| Formula | Space group | Case | Functional | Remark | Result |
|---|---|---|---|---|---|
| hydroxylated α-cristobalite SiO$_2$(101) (single silanols, 4.9 OH/nm²) | - | band of the Si-O stretch of OH bonded to Si (mixed with the motion of the slab's own bonds; the lower in wavenumber of 2 such; 2 modes per cell) at the reacting site before the step O-HfCl3* + O → O-HfOCl2* + Cl (earlier: HfCl4 binds at O-H and loses Cl as HCl), supercell cross-section 1.6 nm² | r2SCAN+rVV10 | such values missed their lab check in r2SCAN+rVV10 | harmonic wavenumber of the lowest mode in the band 913 cm-1; upper end of the band's harmonic frequency range 930 cm-1 |
| TaN | P-62m | N-site Ru (RuN) | RPBE on r2SCAN geometries | not checked against measurements; may not be converged with the cell's size | dissolution energy of Ru with bulk Ru and N$_2$ as reference states 6.92 eV |
| m-HfO$_2$ | - | N-Ca pair (NO–CaHf), lowest-energy configuration for each charge state | HSE06 | the supercell may bias an open shell's anisotropy; not checked against measurements | gradient of formation energy against tensile biaxial strain, (001) plane, charge +1, p-type limit (E$_F$ at VBM) -174 meV/%; dE_f/dε (uniaxial stress ∥ [100], tensile ε > 0, q = +1, E$_F$ = E$_{VBM}$) -76 meV/% |
| amorphous In-Ga-Zn-O (In:Ga:Zn = 2:1:1) | - | In atom (neighbours O at 2.06, 2.08, 2.12, 2.12 and 2.39 Å; nearest metal In at 3.10 Å; 2.15 Å from the defect) at an O vacancy (charge +2; the missing O was bonded to 3 In and 1 Ga; nearest metals In at 2.2 Å, In at 2.3 Å, Ga at 2.4 Å, In at 2.5 Å and In at 3.3 Å) | HSE06 on r2SCAN geometries | such values missed their lab check, which had only other elements; a learned potential made the glass; the sign means little, as η is near 1 | ¹¹⁵In nuclear quadrupole coupling constant (C_Q) 217 MHz; EFG tensor asymmetry 0.96 |
| fluorinated monoclinic ZrO2(-111), with 18.0 F per nm² | - | reaction Zr(tfac)3* + F* + Htfac(g) → Zr(tfac)4* + HF(g) (tfac = trifluoroacetylacetonate) at a top Zr atom (originally bonded to 6 F; already out on the surface, 6.4 Å from its lattice site), in a rebuilt form of the surface, 1.33 nm² cell | RPBE//r2SCAN+rVV10 | not checked against measurements; a state may be metastable; crowded by its periodic images; includes a rearrangement of the surface; the surface has many rebuilt forms, and lower ones may exist; the surface is metastable, as it has a lower form | reaction energy of ligand uptake 1.77 eV |
| a-Ga-Zn-O (cation ratio Ga:Zn = 2:1) | - | O atom (bonded to 2 Ga and 1 Zn; 3.57 Å from the defect) at an O vacancy (charge +2; the missing O was bonded to 3 Ga; nearest metals Ga at 1.9 Å, Ga at 1.9 Å, Ga at 2.1 Å, Ga at 3.2 Å and Zn at 3.5 Å) | r2SCAN | not checked against measurements; a learned potential made the glass; includes a lasting rearrangement of the glass; without the cell's charged background, about 0.2 eV higher per unit of positive charge; with the core hole its sign may differ | initial-state O 1s core-level binding energy shift relative to the O average in the defect-free film 0.12 eV; initial-state O 1s core-level binding energy shift relative to the same atom in the defect-free structure -0.19 eV |
| 4H-SiC | - | Mg-B pair (MgSi–BSi), 4H polytype, charge -2, spin 1/2, on the quasi-cubic site of Si and the quasi-cubic site of Si, about C1 symmetry, nucleus: Mg with 4 C at 2.07 to 2.20 Å, part of the defect, 2.2 Å from the atom with the most spin | HSE06 | the isotropic part lacks core polarization | isotropic HFCC of magnesium-25 -0.40 MHz; anisotropic ²⁵Mg hyperfine coupling constant b (A∥ = a + 2b) -3.45 MHz |
| Co(iPr-amd)2 adsorbed on Co/Si-terminated CoSi(100) precovered with 2.6 CH3 per nm² | - | 1.56 nm² cell, iPr-amd: N,N'-diisopropylacetamidinate | rev-vdW-DF2 | this method missed its lab check on clean surfaces; a bond is so stretched that an adsorbate may be little more than its pieces | surface binding energy of the adsorbate, E$_b$ (negative if bound) -3.28 eV |